Computed values

When the band of the O-H stretch of OH bonded to Si (4 modes per cell) on α-cristobalite SiO2(101) surface with 4.9 single silanol groups per nm² (1.6 nm² cell) is calculated with r²SCAN+rVV10 (remark: not checked against measurements), the infrared intensity I_⊥ (per cell, field perpendicular to the surface plane) is 14 km/mol. When the band of the rock of CH3 bonded to C (mixed with the C-C stretch of CH3 bonded to C; N-C stretch of CH3 bonded to N; the 3rd highest in wavenumber of 4 such; 2 modes per cell) at the reacting site after the step Hf(NEtMe)4 → Hf(NEtMe)3* + NEtMe* on unpassivated Si(100) reconstructed into asymmetric dimers with p(2×2) periodicity (1.2 nm² cell) is calculated with DFT-PBEsol (remark: not checked against measurements; the product may have lower forms), the infrared intensity I_⊥ (per cell, field perpendicular to the surface plane) is 15 km/mol. We ran DFT-PBEsol on the band of the Ge-O stretch of OH bonded to Ge (2 modes per cell) at the reacting site before the step O-H* + Hf(NEtMe)4 → O-Hf(NEtMe)3* + HNEtMe on Ge(100)-(2×1), with one OH and one H on each dimer, and every OH on the same side of the row (1.3 nm² cell) (remark: not checked against measurements) and found that its infrared intensity I_⊥ (per cell, field perpendicular to the surface plane) is 52 km/mol. When the band of the wag of NH2 bonded to Hf and Si (the higher in wavenumber of 2 such; one mode per cell) at the reacting site after the step N-H* + Hf(OMe)4 → N-Hf(OMe)3* + MeOH on β-phase Si3N4 (0001) surface with areal densities of 6.0 NH2/nm² and 6.0 NH/nm² (1.5 nm² cell) is calculated with rev-vdW-DF2 (remark: not checked against measurements; the product may have lower forms), the infrared intensity I_⊥ (per cell, field perpendicular to the surface plane) is 41 km/mol. When the band of the umbrella of CH3 bonded to N (mixed with the antisymmetric deformation of CH3 bonded to N; 6 modes per cell) at the reacting site after the step N-H* + Hf(NMe2)4 → N-Hf(NMe2)3* + HNMe2 on AlN(10-10) with NH2 and H coadsorbed one per site on all first-layer Al and N atoms respectively (0.9 nm² cell) is calculated with DFT-PBEsol (remark: not checked against measurements; the product may have lower forms; rough, from few k-points), the infrared band strength per cell, summed over the two in-plane axes is 8.6 km/mol. We ran rev-vdW-DF2 on the band of the O-H stretch of hydrogen-bonded OH bonded to two Hf (the higher in wavenumber of 2 such; one mode per cell) at the reacting site after the step O-H* + Hf(OMe)4 → O-Hf(OMe)3* + MeOH on hydroxylated monoclinic HfO2(-111), with 2.3 terminal OH and 2.3 bridging OH per nm² (1.3 nm² cell) (remark: not checked against measurements; the product may have lower forms) and found that its infrared intensity I_⊥ (per cell, field perpendicular to the surface plane) is 34 km/mol. We ran DFT-PBEsol on the band of the O-H stretch of hydrogen-bonded OH bonded to Ga and In (one mode per cell) on a-InGaZnO4 surface at a coverage of 6.9 OH/nm² (1.2 nm² cell) (remark: not checked against measurements; one small patch, and a learned potential made the glass) and found that its infrared intensity I_⊥ (per cell, field perpendicular to the surface plane) is 8.0 km/mol. We ran r²SCAN+rVV10 on the band of the antisymmetric C-H stretch of CH3 bonded to C (6 modes per cell) at the reacting site after the step AsH2C(CH3)3(g) → AsHC(CH3)3* + H* (at two bonded surface atoms (bare Al and bare As)) on clean AlAs(110) (1.4 nm² cell) (remark: not checked against measurements; the product may have lower forms) and found that its infrared intensity I_⊥ (per cell, field perpendicular to the surface plane) is 52 km/mol.